With r2SCAN, we obtain for monoclinic HfCu₂Te₂Se (space group C2/m, no. 12) an energy separation between the two highest valence bands of 0.07 eV.
Calculations on monoclinic BiTeSe (space group C2/m, no. 12) with r2SCAN+rVV10 yield an energy separation between the two highest valence bands of 0.35 eV.
Calculations on trigonal C₆H₁₅N₃OP₂ (space group P3̄, no. 147) with r2SCAN+rVV10 yield an energy separation between the two highest valence bands of 0.00 eV.
With r2SCAN+rVV10, we obtain for monoclinic PbCPH₆Br₃ (space group Pm, no. 6) an energy separation between the two highest valence bands of 1.17 eV.
Calculations on Ag2CdSnS4 (space group I-42m) with r2SCAN+rVV10 yield an energy separation between the two highest valence bands of 0.00 eV.
Calculations on rhombohedral SrLi₄As₂ (space group R3̄m, no. 166) with r2SCAN yield an energy separation between the two highest valence bands of 0.00 eV.
With r2SCAN+rVV10, we obtain for triclinic C₂₀H₂₆N₄O₆ (space group P1̄, no. 2) an energy separation between the two highest valence bands of 0.00 eV.
Calculations on triclinic C₂₄H₁₈N₆ (space group P1̄, no. 2) with r2SCAN+rVV10 yield an energy separation between the two highest valence bands of 0.44 eV.
Calculations on tetragonal Cu₂CaF₁₂ (space group P4̄m2, no. 115) with r2SCAN+rVV10 yield an energy separation between the two highest valence bands of 0.00 eV.
With r2SCAN, we obtain for monoclinic NpY₂LaO₈ (space group P2/m, no. 10) an energy separation between the two highest valence bands of 0.64 eV.
Calculations on monoclinic Ca₂LiIO₆ (space group P2₁/c, no. 14) with r2SCAN yield an energy separation between the two highest valence bands of 0.00 eV.
With r2SCAN+rVV10, we obtain for monoclinic Zn₂PbCs₂Te₄ (space group C2/m, no. 12) an energy separation between the two highest valence bands of 0.47 eV.
Calculations on orthorhombic TlGeS₂ (space group Pnma, no. 62) with r2SCAN+rVV10 yield an energy separation between the two highest valence bands of 0.15 eV.
With r2SCAN, we obtain for monoclinic Ba₂CaB₂O₆ (space group C2/m, no. 12) an energy separation between the two highest valence bands of 0.00 eV.
Calculations on Ba2AuP (space group R3m) with r2SCAN+rVV10 yield an energy separation between the two highest valence bands of 0.00 eV.
Calculations on triclinic TiRbSe₂S (space group P1̄, no. 2) with r2SCAN+rVV10 yield an energy separation between the two highest valence bands of 0.61 eV.
With r2SCAN+rVV10, we obtain for trigonal HfLi₂Br₆ (space group P3̄1m, no. 162) an energy separation between the two highest valence bands of 0.02 eV.
Calculations on Ba8In8O19 (space group Cm) with r2SCAN yield an energy separation between the two highest valence bands of 0.02 eV.
Calculations on RbNaScCl5 (space group C2/c) with r2SCAN+rVV10 yield an energy separation between the two highest valence bands of 0.01 eV.
With r2SCAN, we obtain for monoclinic In₅Bi₃S₁₂ (space group C2/m, no. 12) an energy separation between the two highest valence bands of 0.02 eV.
With r2SCAN, we obtain for orthorhombic CaO₂ (space group Immm, no. 71) an energy separation between the two highest valence bands of 0.82 eV.
With r2SCAN, we obtain for KLi2AsS4 (space group I-42m) an energy separation between the two highest valence bands of 0.02 eV.
With r2SCAN+rVV10, we obtain for monoclinic GaCdCl₅ (space group C2/c, no. 15) an energy separation between the two highest valence bands of 0.00 eV.
Calculations on monoclinic ScBaRbSi₃O₉ (space group P2₁/c, no. 14) with r2SCAN yield an energy separation between the two highest valence bands of 0.00 eV.
With r2SCAN, we obtain for K2Ga2Sb2O7 (space group P-3m1) an energy separation between the two highest valence bands of 0.24 eV.
Calculations on orthorhombic Sr₅As₂OSe (space group Cmc2₁, no. 36) with r2SCAN+rVV10 yield an energy separation between the two highest valence bands of 0.09 eV.
With r2SCAN, we obtain for monoclinic CdCuNaSe₂ (space group P2/c, no. 13) an energy separation between the two highest valence bands of 0.35 eV.
With r2SCAN+rVV10, we obtain for FrNdZnSe3 (space group Cmcm) an energy separation between the two highest valence bands of 0.00 eV.
With r2SCAN, we obtain for orthorhombic AlAgNa₂P₂ (space group Ibam, no. 72) an energy separation between the two highest valence bands of 0.37 eV.
Calculations on trigonal Cr₂GaKO₈ (space group P3̄, no. 147) with r2SCAN yield an energy separation between the two highest valence bands of 0.00 eV.
With r2SCAN+rVV10, we obtain for Ta3SeI7 (space group P63mc) an energy separation between the two highest valence bands of 0.00 eV.
With r2SCAN, we obtain for K2NaRhF6 (space group Fm-3m) an energy separation between the two highest valence bands of 0.00 eV.